{"formula": "the aqueous cleavage of the Hf-N bond of Hf(OH)3-NHHf(OH)3 (a cluster model of the oxidised surface of a nitride of Hf) by HF", "case": "3 further explicit waters, etchant at 1 mol/L, a path on which the metal first binds the new group", "xc": "PBE0-D3(BJ)/SMD//B3LYP-D4", "remark": "this method missed its lab check; no saddle was found, so a constrained structure stands in for it; includes the metal's uptake of water; the metal may hold too few waters; forms with a further bridge, which can be much lower, were left out", "G_rel(TS2) at 25 °C (Hf–N bond rupture, isolated reactants = 0) [kJ mol⁻¹]": -124.2}
{"formula": "cleavage of the Si–O bond in Si(OSiH3)2(CH3)-OSiH3, a molecular model of low-k organosilicate glass, by aqueous HF", "case": "3 additional explicit water molecules, 1 M etchant, associative mechanism", "xc": "r²SCAN-D4/SMD//B3LYP-D4", "remark": "this method missed its lab check; in ωB97M-V/SMD it lies below a neighboring minimum, so is no barrier from that side", "free energy of the second transition state (Si–O bond breaking and hydrogen transfer) with respect to the isolated reactants at 25 °C [kJ mol⁻¹]": 56.4}
{"formula": "aqueous etch step in which H2O, aided by the F⁻ ion, breaks the Si-O bond of the SiO2 model cluster SiF3-OSi(OH)3", "case": "3 additional explicit water molecules, 1 M etchant, associative mechanism", "xc": "PBE0-D3(BJ)/SMD//B3LYP-D4", "remark": "this method missed its lab check; the vibrations don't confirm a saddle", "free energy of the second transition state (Si–O bond breaking and hydrogen transfer) with respect to the isolated reactants at 25 °C [kJ mol⁻¹]": 19.5}
{"formula": "the aqueous cleavage of the Si-O bond of Si(OSiH3)3-OSiH3 (a cluster model of SiO2) by HF2⁻", "case": "3 further explicit waters, etchant at 1 mol/L, associative path", "xc": "PBE0-D3(BJ)/SMD//B3LYP-D4", "remark": "this method missed its lab check; the vibrations don't confirm a saddle", "relative Gibbs energy of TS2 (hydrogen transfer, 25 °C, separated reactants as zero) [kJ mol⁻¹]": 53.0}
{"formula": "aqueous VO(OH)2-OVO(OH)2 + H3PO4 reaction (V–O cleavage, V2O5 cluster model)", "case": "1 M etchant, 3 more waters treated explicitly, bond from the metal to the incoming group forms first", "xc": "PBE0-D3(BJ)/SMD//B3LYP-D4", "remark": "this method missed its lab check; in ωB97M-V/SMD it lies below a neighboring minimum, so is no barrier from that side; includes the metal's uptake of water; the metal may hold too few waters; forms with a further bridge, which can be much lower, were left out", "relative Gibbs energy of TS2 (hydrogen transfer, 25 °C, separated reactants as zero) [kJ mol⁻¹]": 29.3}
{"formula": "the aqueous cleavage of the Si-N bond of Si(NHSiH3)2(OH)-NHSiH3 (a cluster model of silicon nitride) by water (helped by NH4⁺)", "case": "3 further explicit waters, etchant at 1 mol/L, associative path", "xc": "r²SCAN-D4/SMD//B3LYP-D4", "remark": "this method missed its lab check; in ωB97M-V/SMD it lies below a neighboring minimum, so is no barrier from that side", "G_rel(TS2) at 25 °C (Si–N bond rupture, isolated reactants = 0) [kJ mol⁻¹]": 31.0}
{"formula": "the aqueous cleavage of the Ge-O bond of Ge(OH)3-OSiH3 (a cluster model of SiGe's oxide) by HF with H3O⁺", "case": "3 further explicit waters, etchant at 1 mol/L, its parts already together, associative path", "xc": "LC-ωPBE-D3(BJ)/SMD//B3LYP-D4", "remark": "this method missed its lab check; in ωB97M-V/SMD it lies below a neighboring minimum, so is no barrier from that side", "relative Gibbs energy of TS2 (hydrogen transfer, 25 °C, separated reactants as zero) [kJ mol⁻¹]": 27.9}
{"formula": "cleavage of the Si–O bond by aqueous F⁻ in the Si(OH)F2-OSiH3 cluster model of SiO2", "case": "2 additional explicit water molecules, 1 M etchant, associative mechanism", "xc": "DLPNO-CCSD(T)/CBS//B3LYP-D4 plus ωB97M-V/SMD solvation", "remark": "this method missed its lab check; in ωB97M-V/SMD it lies below a neighboring minimum, so is no barrier from that side", "Gibbs energy of the Si–O bond-forming transition state (TS2) at 25 °C measured from the reactants at infinite separation [kJ mol⁻¹]": 6.5}
{"formula": "GeF3-GeH3 + HO2⁻ reaction (aqueous Ge-Ge oxidation, cluster model of Ge)", "case": "3 extra explicit H2O, [etchant] = 1 M, multistep oxidation pathway", "xc": "r²SCAN-D4/SMD//B3LYP-D4", "remark": "this method missed its lab check; in ωB97M-V/SMD it lies below a neighboring minimum, so is no barrier from that side", "Gibbs energy of the Ge–O bond-forming transition state (TS2) at 25 °C measured from the reactants at infinite separation [kJ mol⁻¹]": -34.5, "ΔG(TS4) vs. separated reactants (2 H transfers, 25 °C) [kJ mol⁻¹]": -10.9}
{"formula": "Ge(SiH3)F2-H + HF2⁻ (aqueous Ge-H cleavage, SiGe cluster model)", "case": "3 additional explicit water molecules, 1 M etchant, associative mechanism", "xc": "LC-ωPBE-D3(BJ)/SMD//B3LYP-D4", "remark": "this method missed its lab check; in ωB97M-V/SMD it lies below a neighboring minimum, so is no barrier from that side", "free energy of the second transition state (Ge-F bond formation with 2 hydrogen transfers) with respect to the isolated reactants at 25 °C [kJ mol⁻¹]": 59.0}
{"formula": "the aqueous cleavage of the Si-O bond of Si(OH)2-O in the ring Si(OH)2O(SiH2O) (a cluster model of strained SiO2) by HF with H3O⁺", "case": "3 further explicit waters, etchant at 1 mol/L, its parts already together, associative path", "xc": "DLPNO-CCSD(T)/CBS//B3LYP-D4 plus ωB97M-V/SMD solvation", "remark": "this method missed its lab check; in ωB97M-V/SMD it lies below a neighboring minimum, so is no barrier from that side", "free energy of the second transition state (Si–O bond breaking and hydrogen transfer) with respect to the isolated reactants at 25 °C [kJ mol⁻¹]": -17.9}
{"formula": "aqueous SiH2(GeH3)-GeH3 + H3PO4 reaction (Si–Ge cleavage, SiGe cluster model)", "case": "direct reaction in 1 M etchant without forming an adduct, 3 extra explicit solvent waters", "xc": "ωB97M-V/SMD//B3LYP-D4", "remark": "this method missed its lab check; in ωB97M-V/SMD it lies below a neighboring minimum, so is no barrier from that side", "relative Gibbs energy of TS2 (hydrogen transfer, 25 °C, separated reactants as zero) [kJ mol⁻¹]": 103.2}
{"formula": "Ge–N bond cleavage in Ge(OH)3-NH2 (a cluster model of an oxidized germanium nitride surface) by HF in aqueous solution", "case": "3 additional explicit water molecules, 1 M etchant, associative mechanism", "xc": "r²SCAN-D4/SMD//B3LYP-D4", "remark": "this method missed its lab check; a structure keeps a stray imaginary mode", "G_rel(TS2) at 25 °C (Ge–N bond rupture, isolated reactants = 0) [kJ mol⁻¹]": -11.7}
{"formula": "aqueous cleavage of the B-O bond of B(OH)2-OSi(OH)3 (a cluster model of borosilicate glass) by water (helped by acetic acid)", "case": "3 additional explicit water molecules, 1 M etchant, associative mechanism", "xc": "ωB97M-V/SMD//B3LYP-D4", "remark": "this method missed its lab check; in ωB97M-V/SMD it lies below a neighboring minimum, so is no barrier from that side", "relative Gibbs energy of TS2 (2 H transfers, 25 °C, separated reactants = 0) [kJ mol⁻¹]": 42.8}
{"formula": "Si–N bond cleavage by F⁻ in the silicon nitride cluster model Si(NHSiH3)2(OH)-NHSiH3 in aqueous solution", "case": "3 additional explicit water molecules, 1 M etchant, associative mechanism", "xc": "DLPNO-CCSD(T)/CBS//B3LYP-D4 plus ωB97M-V/SMD solvation", "remark": "this method missed its lab check; in ωB97M-V/SMD it lies below a neighboring minimum, so is no barrier from that side", "relative Gibbs energy of TS2 (hydrogen transfer, 25 °C, separated reactants as zero) [kJ mol⁻¹]": 65.6, "free energy of the third transition state (Si-N bond breaking with hydrogen transfer) with respect to the isolated reactants at 25 °C [kJ mol⁻¹]": 71.2}
{"formula": "aqueous cleavage of the Si-O bond of Si(OH)3-OB(OH)3⁻ (a cluster model of borosilicate glass) by HF with H3O⁺", "case": "associative route in 1 M pre-associated etchant with 3 extra explicit solvent waters", "xc": "ωB97M-V/SMD//B3LYP-D4", "remark": "this method missed its lab check; in ωB97M-V/SMD it lies below a neighboring minimum, so is no barrier from that side", "relative Gibbs energy of TS2 (hydrogen transfer, 25 °C, separated reactants as zero) [kJ mol⁻¹]": -5.1, "ΔG_TS4 relative to the sum of the isolated reactants (H transfer, T = 25 °C) [kJ mol⁻¹]": -9.0}
{"formula": "the aqueous cleavage of the Si-O bond of Si(OSiH3)2(OH)-OH (a cluster model of SiO2) by HF with H3O⁺", "case": "3 further explicit waters, etchant at 1 mol/L, its parts already together, associative path", "xc": "ωB97M-V/C-PCM//B3LYP-D4", "remark": "this method missed its lab check; in ωB97M-V/SMD it lies below a neighboring minimum, so is no barrier from that side", "relative Gibbs energy of TS2 (hydrogen transfer, 25 °C, separated reactants as zero) [kJ mol⁻¹]": 53.2, "ΔG(separated reactants → H-transfer TS3) at 25 °C [kJ mol⁻¹]": 33.4, "ΔG_TS4 relative to the sum of the isolated reactants (H transfer, T = 25 °C) [kJ mol⁻¹]": 32.4}
{"formula": "aqueous cleavage of the Si-Si bond of SiH-Si across the dimer of a nine-atom cage cut from Si(100) and capped with H (a cluster model of silicon) by F⁻", "case": "3 additional explicit water molecules, 1 M etchant, associative mechanism", "xc": "LC-ωPBE-D3(BJ)/SMD//B3LYP-D4", "remark": "this method missed its lab check; no saddle was found, so a constrained structure stands in for it", "ΔG‡ of TS2 (Si–Si scission, 25 °C) measured from the separated reactants [kJ mol⁻¹]": 89.4, "free energy of the Si–O bond-forming transition state TS3 relative to the isolated reactants at 25 °C [kJ mol⁻¹]": 102.4}
{"formula": "hydrolysis in liquid water of the Si–C linkage of a Si(CH3)2(OH)-CH3 cluster representing a low-dielectric-constant organosilicate", "case": "3 further explicit waters, in pure water, dissociative path", "xc": "r²SCAN-D4/SMD//B3LYP-D4", "remark": "this method missed its lab check; no saddle was found, so a constrained structure stands in for it", "free energy of the second transition state (Si-O bond formation with 3 hydrogen transfers) with respect to the isolated reactants at 25 °C [kJ mol⁻¹]": 109.7}
{"formula": "Mo–O bond cleavage in MoO2(OH)-OMoO2OH (a cluster model of MoO3) by H2PO4⁻ in aqueous solution", "case": "1 M etchant, 3 more waters treated explicitly, bond from the metal to the incoming group forms first", "xc": "LC-ωPBE-D3(BJ)/SMD//B3LYP-D4", "remark": "this method missed its lab check; the vibrations don't confirm a saddle; includes the metal's uptake of water; the metal may hold too few waters; forms with a further bridge, which can be much lower, were left out", "G_rel(TS2) at 25 °C (Mo–O bond rupture, isolated reactants = 0) [kJ mol⁻¹]": -13.0}
{"formula": "aqueous Ge(OH)3-OGe(OH)3 + HF reaction (Ge–O cleavage, GeO2 cluster model)", "case": "3 additional explicit water molecules, 1 M etchant, associative mechanism", "xc": "PBE0-D3(BJ)/SMD//B3LYP-D4", "remark": "this method missed its lab check; in ωB97M-V/SMD it lies below a neighboring minimum, so is no barrier from that side", "relative Gibbs energy of TS2 (hydrogen transfer, 25 °C, separated reactants as zero) [kJ mol⁻¹]": 12.0}
{"formula": "cleavage of the B–N bond by aqueous F⁻ in the B(OH)2-NHSiH3 cluster model of SiBN", "case": "3 additional explicit water molecules, 1 M etchant, associative mechanism", "xc": "PBE0-D3(BJ)/SMD//B3LYP-D4", "remark": "this method missed its lab check; in ωB97M-V/SMD it lies below a neighboring minimum, so is no barrier from that side", "relative Gibbs energy of TS2 (hydrogen transfer, 25 °C, separated reactants as zero) [kJ mol⁻¹]": 59.9}
{"formula": "aqueous cleavage of the Si-N bond of Si(NHSiH3)2F-NHSiH3 (a cluster model of silicon nitride) by water (helped by NH4⁺)", "case": "3 additional explicit water molecules, 1 M etchant, associative mechanism", "xc": "ωB97M-V/C-PCM//B3LYP-D4", "remark": "this method missed its lab check; in ωB97M-V/SMD it lies below a neighboring minimum, so is no barrier from that side", "relative Gibbs energy of TS2 (hydrogen transfer, 25 °C, separated reactants as zero) [kJ mol⁻¹]": 77.5, "free energy of the third transition state (2 hydrogen transfers) relative to the isolated reactants at 25 °C [kJ mol⁻¹]": 75.5}
{"formula": "SiF3–OSiH3 + H2O (aqueous Si–O cleavage, SiO2 cluster model)", "case": "+3 explicit H2O, pure H2O, associative", "xc": "PBE0-D3(BJ)/SMD//B3LYP-D4", "remark": "this method missed its lab check; in ωB97M-V/SMD it lies below a neighboring minimum, so is no barrier from that side", "relative Gibbs energy of TS2 (hydrogen transfer, 25 °C, separated reactants as zero) [kJ mol⁻¹]": 7.0}